DFT results

Calculations on MgGe3O6 in P312 with DFT-HSE06 yield a calculated smallest valence-to-conduction band separation at the same k-point of 4.12 eV. Calculations on PbBiCrTiO6 in R3, no. 146 with r2SCAN+U yield a calculated smallest valence-to-conduction band separation at the same k-point of 2.33 eV.